Ga3AlAs4 [P-4m2], +2% biaxial strain in the (001) plane, other dimensions held by r2SCAN+D3(BJ) -> energy relative to the unstrained cell 9.338 meV/atom, mean in-plane stress, positive in tension 3.181 GPa